Simulation summary

At the MS2 level, Cs2Ga2STe3 [P1] (remark: doubtful: it includes the strain energy of another functional's geometry) shows an energy relative to the composition-weighted average of CsGaS2 and CsGaTe2 in their C2/c forms of 14.30 meV/atom.